scalar-relativistic PBE0 gives the N–Ru pair (neutral atoms, isolated) (zero of energy at infinitely separated atoms, lowest electronic state obtained) (remark: not checked against measurements) an energy relative to the separated atoms at R = 0.15 Å of 10106.2 eV, an energy relative to the separated atoms at R = 0.2 Å of 5946.7 eV, an energy relative to the separated atoms at R = 0.25 Å of 3740.4 eV, an energy relative to the separated atoms at R = 0.3 Å of 2443.8 eV, an energy relative to the separated atoms at R = 0.35 Å of 1657.6 eV and an energy relative to the separated atoms at R = 0.4 Å of 1165.8 eV. scalar-relativistic Hartree-Fock predicts that the Xe–Hg pair (neutral atoms, isolated) (zero of energy at infinitely separated atoms, lowest electronic state obtained) (remark: not checked against measurements) has an energy relative to the separated atoms at R = 1.5 Å of 50.20 eV, an energy relative to the separated atoms at R = 1.6 Å of 35.23 eV, an energy relative to the separated atoms at R = 1.8 Å of 18.09 eV, an energy relative to the separated atoms at R = 2 Å of 9.810 eV, an energy relative to the separated atoms at R = 2.2 Å of 5.597 eV and an energy relative to the separated atoms at R = 2.4 Å of 3.323 eV. scalar-relativistic CCSD(T) predicts that the Cu–Cs pair (neutral atoms, isolated) (zero of energy at infinitely separated atoms, lowest electronic state obtained) (remark: not checked against measurements) has an energy relative to the separated atoms at R = 1.4 Å of 27.71 eV, an energy relative to the separated atoms at R = 1.5 Å of 17.99 eV, an energy relative to the separated atoms at R = 1.6 Å of 11.57 eV, an energy relative to the separated atoms at R = 1.8 Å of 4.505 eV, an energy relative to the separated atoms at R = 2 Å of 1.370 eV and an energy relative to the separated atoms at R = 2.2 Å of -0.114 eV. scalar-relativistic r2SCAN gives the Cu–Re pair (neutral atoms, isolated) (zero of energy at infinitely separated atoms, lowest electronic state obtained) (remark: not checked against measurements; lacks spin-orbit coupling, which matters here) an energy relative to the separated atoms at R = 1 Å of 149.0 eV, an energy relative to the separated atoms at R = 1.1 Å of 91.19 eV, an energy relative to the separated atoms at R = 1.2 Å of 56.38 eV, an energy relative to the separated atoms at R = 1.3 Å of 34.94 eV, an energy relative to the separated atoms at R = 1.4 Å of 21.70 eV and an energy relative to the separated atoms at R = 1.5 Å of 13.34 eV. scalar-relativistic Hartree-Fock predicts that an isolated pair of neutral Fe and Rb atoms (lowest electronic state found, relative to the separate atoms) (remark: not checked against measurements) has an energy relative to the separated atoms at R = 0.25 Å of 9904.1 eV, an energy relative to the separated atoms at R = 0.3 Å of 6564.7 eV, an energy relative to the separated atoms at R = 0.35 Å of 4374.0 eV, an energy relative to the separated atoms at R = 0.4 Å of 3000.4 eV, an energy relative to the separated atoms at R = 0.45 Å of 2144.8 eV and an energy relative to the separated atoms at R = 0.5 Å of 1581.7 eV. scalar-relativistic CCSD(T) predicts that the K–Ni pair (neutral atoms, isolated) (zero of energy at infinitely separated atoms, lowest electronic state obtained) (remark: not checked against measurements) has an energy relative to the separated atoms at R = 0.5 Å of 1014.2 eV, an energy relative to the separated atoms at R = 0.6 Å of 539.9 eV, an energy relative to the separated atoms at R = 0.7 Å of 293.8 eV, an energy relative to the separated atoms at R = 0.8 Å of 169.2 eV, an energy relative to the separated atoms at R = 0.9 Å of 102.6 eV and an energy relative to the separated atoms at R = 1 Å of 64.22 eV. scalar-relativistic ωB97M-V gives the Mn–Bi pair (neutral atoms, isolated) (zero of energy at infinitely separated atoms, lowest electronic state obtained) (remark: not checked against measurements) an energy relative to the separated atoms at R = 0.8 Å of 486.5 eV and an energy relative to the separated atoms at R = 0.9 Å of 306.5 eV. scalar-relativistic r2SCAN gives the S–Cl pair (neutral atoms, isolated) (zero of energy at infinitely separated atoms, lowest electronic state obtained) (remark: not checked against measurements) an energy relative to the separated atoms at R = 0.15 Å of 9745.0 eV, an energy relative to the separated atoms at R = 0.2 Å of 5606.0 eV, an energy relative to the separated atoms at R = 0.25 Å of 3533.1 eV, an energy relative to the separated atoms at R = 0.3 Å of 2414.4 eV, an energy relative to the separated atoms at R = 0.35 Å of 1750.9 eV and an energy relative to the separated atoms at R = 0.4 Å of 1246.9 eV.